First-principles data

Task: estimate the N12 result for tetragonal Sc4BSb2 [No. 139] (-1% biaxial strain in the (100) plane).
Answer: V/N 20.4 Å³/atom

Q: What does r2SCAN meta-GGA give for monoclinic CoRuP2 [No. 11] (+1% uniaxial strain along [010])?
A: The V/N is 12.6 Å³/atom.

Q: What does rev-vdW-DF2 give for tetragonal YPt2Ge2 [No. 129] (at 9 GPa)?
A: The V/N is 17.6 Å³/atom.

Q: What does r2SCAN meta-GGA give for orthorhombic ordered Sn1.5Si1.5Pb2 [No. 44]?
A: The V/N is 32.6 Å³/atom.

Q: What does HSE06 hybrid DFT give for MgPbHg2Te4 [I-42m]?
A: The V/N is 37.9 Å³/atom.

Task: estimate the DFT (PBEsol) result for monoclinic ordered ZrCuSi0.75Ge0.25 [No. 6].
Answer: V/N 15.3 Å³/atom

Task: estimate the EAM (force field) result for tetragonal Zr4PtCu [No. 97].
Answer: V/N 19.6 Å³/atom

Q: What does SevenNet-0+D3(BJ) (machine-learned potential) give for triclinic ordered In0.5Ga0.5BAs2 [No. 1] (+0.75% biaxial strain in the (001) plane)?
A: The V/N is 18.3 Å³/atom.